Simulation summary

crystal, symmetry, method, field gradient Vzz (O) [×10²¹ V/m²], field gradient's asymmetry (O), quadrupole coupling size (O) [MHz], highest NQR line (O) [MHz]
C14H16O2Pd, C2221, r2SCAN+rVV10, -15.7, 0.23, 9.74, 2.89